Crystal	Space group	Case	measured	Functional	Remark	Result
Ni7Cu3	C2/m	(110) surface, 10.1 Å film	-	hybrid DFT (HSE06)	-	total magnetic moment per atom 0.6 μB/atom
Ba1 Gd1 O3	R-3c, No. 167	(10-10) face, t_film = 5.3 Å	-	HSE12s	doubtful: this k-mesh is coarse for a metal	electron affinity 3.3 eV
Co2 Mo1	Cmcm, No. 63	-	-	SevenNet-l3i5 (machine-learned potential)	-	bulk modulus K 262 GPa
Cr1 O4 W1	Cmmm, No. 65	Mo atom occupying a W lattice site (MoW), 1/4 substitution	-	hybrid DFT (HSE06)	not the ground state	largest local spin magnetic moment μ_spin 2.638 μ_B
Ba3 Bi2 O9 Sc1	P-3m1, No. 164	In atom occupying a Bi lattice site (InBi), 1/4 substitution	-	DFT (r2SCAN)	doubtful: the average over energy may be far from the value at the Fermi level itself, and can even change the other way	DOS near EF (about ±0.4 eV) 0.140 states/eV per atom
Ac1 O1 P1 Zn1	P4/nmm, No. 129	(100) face, t_film = 10.2 Å	-	DFT (r2SCAN)	-	surface energy γ 0.9 J/m2
I1 N1 U1	P4/nmm, No. 129	two-dimensional (2D) nanosheet, 1-layer slab	-	LDA+U	-	largest local spin magnetic moment μ_spin 1.633 μ_B
Au1 Ga1 Ni2	-	(100) thin film, about 9 Å thick, orientation given in the ordered crystal's axes, with palladium in place of the outermost nickel	-	hybrid DFT (HSE06)	-	theoretical band gap Eg 0.0 eV
Sc3TaNb2C6	C2/m	-	-	vdW-DF2	doubtful: it includes the strain energy of another functional's geometry	formation energy -0.7 eV atom⁻¹
PtPdSi2	Pmc21	(010) surface, 6.0 Å film	-	PET-MAD-S 1.6 (machine-learned potential)	-	surface energy γ 2.0 J/m2
Ag1 Ba2 Pd3 Sb4	P-4m2, No. 115	neutral H at an interstitial site (H_i), 30-atom host supercell, chemical potentials taken from the elemental phases	-	hybrid DFT (HSE06)	doubtful: it includes the strain energy of another functional's geometry	formation energy E_f 0.2 eV
Ra2 Sn1	Fm-3m, No. 225	(110) face, t_film = 9.0 Å	-	DFT-PBEsol	-	surface energy γ 0.4 J/m2
Co3 Cu3 S8	R-3m, No. 166	Ni atom occupying a Cu lattice site (NiCu) (6-fold site), 1/6 substitution	-	DFT (LDA)	doubtful: it includes the strain energy of another functional's geometry	substitutional energy -1.3 eV
As1 O4 Pd1	I4_1md, No. 109	(110) face, t_film = 4.6 Å	-	HSEsol	-	DOS near EF (about ±0.2 eV) 0.339 states/eV per atom
Si1 U3	I4/mcm, No. 140	-	a = 6.029, c = 8.687 Å (D0c type)	DFT (r2SCAN)	-	length of lattice vector a 5.956 Å; lattice parameter c 8.535 Å
Fe2Ir2Mn2AlGa	P-4m2	-	-	DFT (LDA)	doubtful	magnetocrystalline anisotropy per atom (positive favours an easy axis over an easy plane) 0.004 meV atom⁻¹; MAE per unit volume (positive for easy-axis anisotropy) 0.057 MJ/m³; orbital magnetic moment μL of the most magnetic species -0.038 μ_B; ΔH_mix relative to FeIrMnGa (F-43m) and FeIrMnAl (F-43m) -1.520 meV atom⁻¹